Computed values

- NbMoNi<sub>6</sub> in P-6m2, no. 187, 1/1 superlattice: SevenNet-l3i5 (machine-learned potential) compression modulus 221 GPa
- Sc<sub>6</sub>In<sub>2</sub>CN in P4/mmm, no. 123, 1/1 superlattice: MACE-MPA-0 (machine-learned potential) volume per atom 18 Å³ per atom
- alpha-platinum dioxide in P-3m1, no. 164: r2SCAN+rVV10 mass density 11.10 g/cc, average distance from each atom to its closest neighbor 2.028 angstrom, lattice constant a 3.122 angstrom, cell parameter along the c axis 4.025 angstrom, Pt–neighbour distance averaged over the 6 closest atoms 2.028 angstrom; vs experiment: density = 10.2 g/cm³, a = 3.1, c = 4.14 Å
- Ga4TeSeS2 in P3m1, No. 156, SL with (m, n) = (2, 2): PET-OMat-S+D3(BJ) (machine-learned potential) formation energy from the elements -0.5 eV atom⁻¹
- Gd2SbO2 in I4/mmm: SOGGA net magnetization 2.8 μ_B/atom
- YScN2 in P4/mmm, 1 + 1 superlattice: vdW-DF-cx polycrystalline shear modulus in the Voigt-Reuss-Hill approximation 138.2 GPa, E<sub>Hill</sub> 328.8 GPa, Poisson's ratio (Hill) 0.189, aggregate compressional wave velocity V<sub>P</sub> 8.344 km/s, aggregate shear-wave velocity V<sub>S</sub> 5.166 km/s, elastic Debye temperature θ<sub>D</sub> 721.8 K
- Ti<sub>2</sub>TaWMo<sub>2</sub>Co<sub>2</sub> in Pmm2, no. 25, 1/1 superlattice: MACE-MPA-0 (machine-learned potential) compression modulus 194 GPa
- CuPtCo<sub>2</sub>O<sub>4</sub> in P2/c, no. 13, 2/2 superlattice: DFT (r2SCAN) formation energy from the elements -1.1 eV atom⁻¹